First-principles data

an isolated pair of neutral Pd and Hf atoms, lowest electronic state found, relative to the separate atoms by scalar-relativistic ωB97M-V (remark: not checked against measurements; lacks spin-orbit coupling, which matters here) -> pair potential V(r) at r = 1.1 Å 137.7 eV, pair potential V(r) at r = 1.2 Å 84.77 eV, pair potential V(r) at r = 1.3 Å 51.94 eV, pair potential V(r) at r = 1.4 Å 31.40 eV, pair potential V(r) at r = 1.5 Å 18.36 eV, pair potential V(r) at r = 1.6 Å 10.17 eV
isolated Mg⁰–Mn⁰ atom pair, lowest-energy state found, with respect to the isolated atoms by scalar-relativistic MP2 (remark: not checked against measurements) -> pair potential V(r) at r = 0.45 Å 842.2 eV, pair potential V(r) at r = 0.5 Å 616.9 eV, pair potential V(r) at r = 0.6 Å 358.1 eV, pair potential V(r) at r = 0.7 Å 225.6 eV, pair potential V(r) at r = 0.9 Å 95.65 eV, pair potential V(r) at r = 1 Å 61.74 eV
isolated Ge⁰–Xe⁰ atom pair, lowest-energy state found, with respect to the isolated atoms by scalar-relativistic PBE0 (remark: not checked against measurements) -> pair potential V(r) at r = 0.3 Å 10207.3 eV, pair potential V(r) at r = 0.35 Å 6914.7 eV, pair potential V(r) at r = 0.4 Å 4851.5 eV, pair potential V(r) at r = 0.45 Å 3412.7 eV, pair potential V(r) at r = 0.5 Å 2467.1 eV, pair potential V(r) at r = 0.6 Å 1393.8 eV
isolated Rb⁰–Mo⁰ atom pair, lowest-energy state found, with respect to the isolated atoms by scalar-relativistic Hartree-Fock (remark: not checked against measurements; the basis may hold a barely bound electron too tightly) -> pair potential V(r) at r = 0.35 Å 6447.5 eV
isolated Li⁰–Sr⁰ atom pair, lowest-energy state found, with respect to the isolated atoms by scalar-relativistic PBE0 (remark: not checked against measurements) -> pair potential V(r) at r = 2.4 Å 0.931 eV, pair potential V(r) at r = 2.6 Å 0.551 eV, pair potential V(r) at r = 2.8 Å 0.138 eV, pair potential V(r) at r = 3 Å -0.119 eV
isolated Li⁰–Kr⁰ atom pair, lowest-energy state found, with respect to the isolated atoms by scalar-relativistic PBE0 (remark: not checked against measurements) -> pair potential V(r) at r = 1.4 Å 8.013 eV, pair potential V(r) at r = 1.5 Å 5.493 eV, pair potential V(r) at r = 1.6 Å 3.757 eV, pair potential V(r) at r = 1.8 Å 1.765 eV, pair potential V(r) at r = 2 Å 0.855 eV, pair potential V(r) at r = 2.2 Å 0.445 eV
isolated Ti⁰–Nb⁰ atom pair, lowest-energy state found, with respect to the isolated atoms by scalar-relativistic Hartree-Fock (remark: not checked against measurements) -> pair potential V(r) at r = 0.6 Å 886.9 eV, pair potential V(r) at r = 0.7 Å 527.8 eV, pair potential V(r) at r = 0.8 Å 311.3 eV, pair potential V(r) at r = 0.9 Å 186.9 eV, pair potential V(r) at r = 1 Å 116.7 eV, pair potential V(r) at r = 1.1 Å 73.56 eV
isolated Ar⁰–Ti⁰ atom pair, lowest-energy state found, with respect to the isolated atoms by scalar-relativistic Hartree-Fock (remark: not checked against measurements) -> pair potential V(r) at r = 0.2 Å 7693.1 eV, pair potential V(r) at r = 0.25 Å 4947.5 eV, pair potential V(r) at r = 0.3 Å 3262.5 eV, pair potential V(r) at r = 0.35 Å 2232.9 eV, pair potential V(r) at r = 0.4 Å 1588.1 eV, pair potential V(r) at r = 0.45 Å 1159.2 eV
an isolated pair of neutral F and Os atoms, lowest electronic state found, relative to the separate atoms by scalar-relativistic ωB97M-V (remark: not checked against measurements) -> pair potential V(r) at r = 0.5 Å 1002.2 eV, pair potential V(r) at r = 0.6 Å 540.8 eV, pair potential V(r) at r = 0.7 Å 298.0 eV
isolated Mg⁰–Kr⁰ atom pair, lowest-energy state found, with respect to the isolated atoms by scalar-relativistic LDA (remark: not checked against measurements) -> pair potential V(r) at r = 1.8 Å 5.237 eV, pair potential V(r) at r = 2 Å 2.730 eV, pair potential V(r) at r = 2.2 Å 1.483 eV, pair potential V(r) at r = 2.4 Å 0.820 eV, pair potential V(r) at r = 2.6 Å 0.445 eV, pair potential V(r) at r = 2.8 Å 0.224 eV
isolated Sb⁰–Ir⁰ atom pair, lowest-energy state found, with respect to the isolated atoms by scalar-relativistic ωB97M-V (remark: not checked against measurements; lacks spin-orbit coupling, which matters here) -> pair potential V(r) at r = 1.1 Å 200.3 eV, pair potential V(r) at r = 1.2 Å 129.3 eV, pair potential V(r) at r = 1.3 Å 83.83 eV, pair potential V(r) at r = 1.4 Å 53.26 eV, pair potential V(r) at r = 1.5 Å 32.64 eV, pair potential V(r) at r = 1.6 Å 19.19 eV
an isolated pair of neutral Al and Au atoms, lowest electronic state found, relative to the separate atoms by scalar-relativistic MP2 (remark: not checked against measurements) -> pair potential V(r) at r = 1.2 Å 49.17 eV, pair potential V(r) at r = 1.3 Å 30.42 eV, pair potential V(r) at r = 1.4 Å 18.35 eV, pair potential V(r) at r = 1.5 Å 10.46 eV, pair potential V(r) at r = 1.6 Å 5.246 eV, pair potential V(r) at r = 1.8 Å -0.472 eV
isolated Ti⁰–Cr⁰ atom pair, lowest-energy state found, with respect to the isolated atoms by scalar-relativistic CCSD(T) (remark: not checked against measurements) -> pair potential V(r) at r = 0.6 Å 529.0 eV, pair potential V(r) at r = 0.7 Å 283.3 eV, pair potential V(r) at r = 0.8 Å 158.2 eV, pair potential V(r) at r = 0.9 Å 91.22 eV, pair potential V(r) at r = 1 Å 53.42 eV, pair potential V(r) at r = 1.1 Å 30.69 eV
isolated In⁰–I⁰ atom pair, lowest-energy state found, with respect to the isolated atoms by scalar-relativistic Hartree-Fock (remark: not checked against measurements) -> pair potential V(r) at r = 2.4 Å -1.715 eV
isolated Se⁰–Ta⁰ atom pair, lowest-energy state found, with respect to the isolated atoms by scalar-relativistic CCSD(T) (remark: not checked against measurements; lacks spin-orbit coupling, which matters here) -> pair potential V(r) at r = 1 Å 192.5 eV, pair potential V(r) at r = 1.1 Å 122.7 eV, pair potential V(r) at r = 1.2 Å 79.27 eV, pair potential V(r) at r = 1.3 Å 50.61 eV, pair potential V(r) at r = 1.4 Å 31.77 eV, pair potential V(r) at r = 1.5 Å 18.51 eV
an isolated pair of neutral Mg and Se atoms, lowest electronic state found, relative to the separate atoms by scalar-relativistic Hartree-Fock (remark: not checked against measurements) -> pair potential V(r) at r = 1.1 Å 47.65 eV, pair potential V(r) at r = 1.2 Å 33.19 eV, pair potential V(r) at r = 1.3 Å 23.22 eV, pair potential V(r) at r = 1.4 Å 16.03 eV, pair potential V(r) at r = 1.5 Å 10.76 eV, pair potential V(r) at r = 1.6 Å 6.933 eV